formula  space group  system  method  remark  result
ordered In0.25Ga0.75Te  P3m1  -1.6% (0001) biaxial strain  PET-OMAD-S+D3(BJ) (machine-learned potential)  -  strain-induced change in total energy 4.153 meV per atom; mean in-plane stress σ∥ (positive = tensile) -1.442 GPa
beta-Ge3N4  P63/m  -4.5% biaxial strain in the (0001) plane, other dimensions held  CHGNet 0.3.0+D3(BJ) (machine-learned potential)  -  strain-induced change in total energy 66.95 meV per atom; mean in-plane stress σ∥ (positive = tensile) -19.87 GPa
SnSi5  P3m1  shear strain of +1.2% between the [0001] and [11-20] directions  DFT (PBEsol)  -  strain-induced change in total energy 0.369 meV per atom; shear stress 0.479 GPa
PbCs2O3  Cmcm  +2% (001) biaxial strain  DFT (PBEsol)  -  strain-induced change in total energy 4.056 meV per atom; mean in-plane stress σ∥ (positive = tensile) 1.571 GPa
Pb8ZnPd  C222  +0.8% (010) biaxial strain  PET-OMAD-S (machine-learned potential)  -  strain-induced change in total energy 0.547 meV per atom; mean in-plane stress σ∥ (positive = tensile) 0.386 GPa
BaPbAl4Te8  P422  +1.5% biaxial strain in the (001) plane  SevenNet-l3i5 (machine-learned potential)  -  strain-induced change in total energy 2.196 meV per atom; mean in-plane stress σ∥ (positive = tensile) 0.645 GPa
Na2SiO3  Cmc21  +2% biaxial strain in the (010) plane  WC  -  strain-induced change in total energy 3.414 meV per atom; mean in-plane stress σ∥ (positive = tensile) 2.067 GPa
RuTaBa2O6  P4/mmm  -3% uniaxial deformation along [100]  DFT (PBEsol)  doubtful  strain-induced change in total energy 10.87 meV per atom; uniaxial tensile stress (negative in compression) -8.434 GPa